formula  case  functional  remark  energy relative to perovskite [meV per formula unit]
IL-type (ilmenite) CaZrO₃  stress-free  r2SCAN+rVV10  not checked against measurements; the ilmenite-type cell's phonons weren't tested  125.0
4H-CaTiO₃  stress-free  HSE06 on r2SCAN+rVV10 geometries  not checked against measurements; the 4H hexagonal cell's phonons weren't tested  373.3
IL-type (ilmenite) LaInO₃  stress-free  DFT-LDA  not checked against measurements; the ilmenite-type cell's phonons weren't tested  540.7
4H hexagonal KNbO3  stress-free  r2SCAN+rVV10  not checked against measurements; the 4H hexagonal cell's phonons weren't tested  526.3
4H-CaGeO₃  stress-free  GGA-PBEsol  not checked against measurements; the 4H hexagonal cell's phonons weren't tested  243.2
defect pyrochlore BaCeO₃  stress-free  GGA-PBEsol  not checked against measurements; the defect-pyrochlore cell's phonons weren't tested  1023.6
4H hexagonal CaSnO3  stress-free  GGA-PBEsol  not checked against measurements; the 4H hexagonal cell's phonons weren't tested  386.2
4H-SrSnO₃  stress-free  GGA-PBEsol  not checked against measurements; the 4H hexagonal cell's phonons weren't tested  431.4
defect pyrochlore SrGeO₃  stress-free  r2SCAN+rVV10  not checked against measurements; the defect-pyrochlore cell's phonons weren't tested  1568.9
defect pyrochlore BiAlO₃  stress-free  r2SCAN+rVV10  not checked against measurements; the defect-pyrochlore cell's phonons weren't tested  550.4
4H-LaAlO₃  stress-free  r2SCAN+rVV10  not checked against measurements; the 4H hexagonal cell's phonons weren't tested  399.0
defect pyrochlore PbZrO₃  stress-free  GGA-PBEsol  not checked against measurements; the defect-pyrochlore cell's phonons weren't tested  594.2
defect pyrochlore CaHfO₃  stress-free  DFT-LDA  not checked against measurements; the defect-pyrochlore cell is probably only metastable; the defect-pyrochlore cell is partly reconstructed; the defect-pyrochlore cell's phonons weren't tested  1092.4
4H-BaZrO₃  stress-free  GGA-PBEsol  not checked against measurements; the 4H hexagonal cell's phonons weren't tested  611.0